Computed values

hydroxylated (1̄11) surface of monoclinic HfO₂ with 2.3 terminal and 2.3 bridging OH groups per nm², C atom (in C10H24N3W; bonded to 3 H and C; 4.8 Å above the adsorbate-free surface's top heavy atom; one of 3 alike) of the adsorbed product of the step O-H* + W(NtBu)2(NMe2)2 → O-W(NtBu)2(NMe2)* + HNMe2, adsorbed at an areal density of 0.76/nm²
functional: r²SCAN ΔSCF on r²SCAN+rVV10 geometries
remark: not checked against measurements; the product may have lower forms
core-level C 1s binding-energy shift (relative to C bonded to 3 H and C in gaseous W(NtBu)2(NMe2)2): 0.15 eV
initial-state part of the C 1s shift (relative to C bonded to 3 H and C in gaseous W(NtBu)2(NMe2)2): 0.86 eV
final-state (screening) part of the C 1s shift (relative to C bonded to 3 H and C in gaseous W(NtBu)2(NMe2)2): -0.71 eV

α-aluminium oxide in #167, complex formed by a Mg atom occupying an Al lattice site and an Y atom occupying an Al lattice site, charge 0, spin 1/2, about C1 symmetry, nucleus: O with 3 Al at 1.87 to 1.97 Å and 1 Mg at 2.30 Å, with the most spin
functional: DD-PBE0 on HSE06 geometries
¹⁷O hyperfine coupling (Axx + Ayy + Azz)/3: -57.8 MHz
anisotropic ¹⁷O hyperfine coupling constant b (A∥ = a + 2b): -104 MHz
¹⁷O NQCC: -10.8 MHz
Voronoi atomic spin population ρ: 0.643 electrons